First-principles data

rVV10 predicts that a sheet of WMo4Se10 [Cm] (2 layers) has a cleaving energy of 0.48 J/m2. r2SCAN+rVV10 predicts that a 2D sheet of ZrSSe [P2/m] (thickness of 2 layers) has a cleaving energy of 0.31 J/m2. rVV10 gives a 2D sheet of Ta₂NiS₄ [P3̄m1] (1 monolayer) a cleaving energy of 0.49 J/m2. r2SCAN+rVV10 gives a sheet of GeI2 [P-3m1] (1 layer) a cleaving energy of 0.20 J/m2. rVV10 gives a 2D sheet of HfTeSe₄ [C2/m] (thickness of 3 layers) a cleaving energy of 0.40 J/m2. HSE06+D3 predicts that a 2D sheet of HfZrSnS₆ [R3] (thickness of 3 layers) has a cleaving energy of 0.24 J/m2. r2SCAN+D3(BJ) predicts that a sheet of Ti3VTe8 [R-3m] (1 layer) has a cleaving energy of 0.39 J/m2. r2SCAN+D3(BJ) gives a sheet of SnPt2S2Se4 [C2/m] (2 layers) a cleaving energy of 0.40 J/m2.